Calculated properties

Interstitial hydrogen (Hᵢ) in Cu3Au-type Pt₃Zr was studied in r²SCAN, where its binding energy of one added H atom equals -1.35 eV, its volume that one added H atom takes up equals 4.2 Å³ and its change of the cell's net moment with one H atom added equals 0.00 μB.